First-principles data

Task: estimate the PET-MAD (a learned potential) result for the O→Si⁴⁺→O hop of F around site 31 in a-SiO₂ model E (net charge -1, Si-O-Si bond angles of 120° and 120°).
Answer: energy of formation relative to the atom in the silicon crystal and an identically charged host 1.29 eV and E_final − E_initial for the jump -0.196 eV

Task: estimate the HSE06 result for Si migration along Si³⁺–O–C (C replacing Si⁴⁺) at the Si(110)/SiO₂ interface under +4.0% strain (model D, crossing 32, ∠Si–O–Si = 178°).
Answer: ΔE_f referenced to the same atom in the Si crystal 2.48 eV and E_final − E_initial for the jump -1.67 eV

Q: What does a tunnelling model on r2SCAN (VASP, relaxed) give for As-doped a-Ti₀.₅₀(Si,Ge)0.50/Si₀.₅Ge₀.₅ contact sample 2 (dopant on Si site 1, plane 5, coordination: 2 Ge + 2 Si)?
A: The log base 10 of the area-specific contact resistance in Ω cm² is -9.54.

Q: What does HSE06 (CP2K, on relaxed structures) give for Si diffusion via O–Si⁴⁺–O at the SiO₂/Si(001) interface strained by -3.0% (model B, hop around site 1, ∠Si–O–Si = 123° and 150°)?
A: The E_final − E_initial for the jump is -0.819 eV and the migration barrier height ΔE_m is 0.432 eV.